{"formula": "Mg1 O4 Rh1 Sc1", "sg": "Imma", "xc": "r²SCAN + SOC", "equilibrium electron-hole pair density of the undoped crystal at 900 K [cm⁻³]": 3.3e+16}
{"formula": "L11 silver antimony telluride", "xc": "r²SCAN + SOC", "remark": "The undoped crystal's own electrons and holes change the coefficient by 10 μV/K or more up to 10²¹ per cm³ at 300 K, up to 10²¹ at 600 K and up to 10²¹ at 900 K, and the second set's often at heavier doping and lower temperature too. Those values hang on the overlap, and on giving electrons and holes the same relaxation time. r2SCAN can close a real gap. HSE06 gives these bands no gap", "equilibrium electron-hole pair density of the undoped crystal at room temperature [cm⁻³]": 5e+20, "equilibrium electron-hole pair density of the undoped crystal at 600 K [cm⁻³]": 5.6e+20, "equilibrium electron-hole pair density of the undoped crystal at 900 K [cm⁻³]": 6.4e+20}
{"formula": "Bi1 Lu3 O3", "sg": "C2/m", "xc": "r²SCAN + SOC", "remark": "The undoped crystal's own electrons and holes change the coefficient by 10 μV/K or more up to 10¹⁸ per cm³ at 300 K, up to 10¹⁹ at 600 K and up to 10²⁰ at 900 K, and the second set's often at heavier doping and lower temperature too. Those values hang on the gap, and on giving electrons and holes the same relaxation time. r2SCAN usually makes a gap too narrow. HSE06 gives these bands a gap of 0.48 eV", "equilibrium electron-hole pair density of the undoped crystal at room temperature [cm⁻³]": 6.9e+17, "equilibrium electron-hole pair density of the undoped crystal at 600 K [cm⁻³]": 2.1e+19, "equilibrium electron-hole pair density of the undoped crystal at 900 K [cm⁻³]": 7.6e+19}
{"formula": "ZnVAsO6", "sg": "P-31c", "xc": "r²SCAN + SOC", "equilibrium electron-hole pair density of the undoped crystal at 900 K [cm⁻³]": 3.3e+16}
{"formula": "α-sodium disulfide", "xc": "HSE06 + SOC", "equilibrium electron-hole pair density of the undoped crystal at 900 K [cm⁻³]": 1.2e+15}
{"formula": "2H-molybdenum ditelluride", "xc": "HSE06 + SOC", "equilibrium electron-hole pair density of the undoped crystal at 600 K [cm⁻³]": 3e+15, "equilibrium electron-hole pair density of the undoped crystal at 900 K [cm⁻³]": 2.6e+17}
{"formula": "As4 Ge1 Sn1 Zn2", "sg": "I-4", "xc": "r²SCAN + SOC", "remark": "The undoped crystal's own electrons and holes change the coefficient by 10 μV/K or more up to 10¹⁸ per cm³ at 600 K and up to 10¹⁹ at 900 K, and the second set's often at heavier doping and lower temperature too. Those values, of which some even have their sign reversed, hang on the gap, and on giving electrons and holes the same relaxation time. r2SCAN usually makes a gap too narrow. HSE06 gives these bands a gap of 0.82 eV", "equilibrium electron-hole pair density of the undoped crystal at room temperature [cm⁻³]": 9.1e+14, "equilibrium electron-hole pair density of the undoped crystal at 600 K [cm⁻³]": 1.2e+17, "equilibrium electron-hole pair density of the undoped crystal at 900 K [cm⁻³]": 1e+18}
{"formula": "Br3 Nb1 Se1", "sg": "P2/c", "xc": "HSE06 + SOC", "equilibrium electron-hole pair density of the undoped crystal at 900 K [cm⁻³]": 1.3e+16}
{"formula": "rock-salt lanthanum antimonide", "xc": "r²SCAN + SOC", "remark": "The undoped crystal's own electrons and holes change the coefficient by 10 μV/K or more up to 10²⁰ per cm³ at 300 K, up to 10²⁰ at 600 K and up to 10²⁰ at 900 K, and the second set's often at heavier doping and lower temperature too. Those values, of which some even have their sign reversed, hang on the overlap, and on giving electrons and holes the same relaxation time. r2SCAN can close a real gap. HSE06 gives these bands no gap", "equilibrium electron-hole pair density of the undoped crystal at room temperature [cm⁻³]": 1.2e+20, "equilibrium electron-hole pair density of the undoped crystal at 600 K [cm⁻³]": 1.4e+20, "equilibrium electron-hole pair density of the undoped crystal at 900 K [cm⁻³]": 1.8e+20}
{"formula": "P7 Pb1", "sg": "P2_1/c", "xc": "HSE06 + SOC", "equilibrium electron-hole pair density of the undoped crystal at 600 K [cm⁻³]": 7.7e+14, "equilibrium electron-hole pair density of the undoped crystal at 900 K [cm⁻³]": 8.1e+16}
{"formula": "As2 K2 Si1", "sg": "Ibam", "xc": "r²SCAN + SOC", "equilibrium electron-hole pair density of the undoped crystal at 900 K [cm⁻³]": 5.9e+16}
{"formula": "HgZn3Se4", "sg": "Pmn21", "xc": "HSE06 + SOC", "equilibrium electron-hole pair density of the undoped crystal at 900 K [cm⁻³]": 9e+14}
{"formula": "Cu2 Se3 Si1", "sg": "Cc", "xc": "HSE06 + SOC", "equilibrium electron-hole pair density of the undoped crystal at 900 K [cm⁻³]": 8.4e+15}
{"formula": "trigonal terbium trihydride", "xc": "HSE06", "equilibrium electron-hole pair density of the undoped crystal at room temperature [cm⁻³]": 3.2e+16, "equilibrium electron-hole pair density of the undoped crystal at 600 K [cm⁻³]": 1.2e+18, "equilibrium electron-hole pair density of the undoped crystal at 900 K [cm⁻³]": 5.1e+18}
{"formula": "Mg1 Te4 Y2", "sg": "C2/m", "xc": "HSE06 + SOC", "equilibrium electron-hole pair density of the undoped crystal at 600 K [cm⁻³]": 3.3e+14, "equilibrium electron-hole pair density of the undoped crystal at 900 K [cm⁻³]": 4.3e+16}
{"formula": "triclinic silver dimolybdate", "xc": "r²SCAN + SOC", "equilibrium electron-hole pair density of the undoped crystal at 900 K [cm⁻³]": 4e+15}